First-principles data

## ordered W0.5Mo0.5S2, two-dimensional crystal, -1.5% uniaxial strain along a shortest lattice vector
DFT-PBEsol results
directionally averaged hole effective mass (harmonic mean): 0.498 m_0
strain energy: 3.145 meV atom⁻¹
uniaxial membrane stress (negative in compression): -2.252 N/m